| Formula | Space group | Case | Theory | Intrinsic resistivity at 300 K [μΩ-cm] |
|---|---|---|---|---|
| hexagonal Ti₄AsSiN₂ | P6̄m2 | - | PBEsol | 24.1 |
| tetragonal SnZr₂ | I4/mmm | - | r2SCAN | 45.0 |
| cubic Mg₂PdIr | Fm3̄m | - | r2SCAN | 3.4 |
| tetragonal Sc₄N₃ | I4/mmm | - | r2SCAN | 27.4 |
| trigonal WZrN | P31m | - | PBEsol | 32.5 |
| tetragonal Ru₂LaAsP | I4mm | - | r2SCAN | 56.3 |
| cubic Al₄TiY | F4̄3m | lattice parameters set to YScAl₄ values | PBEsol | 23.7 |
| TiW2NbC2 | Pm | - | r2SCAN | 22.5 |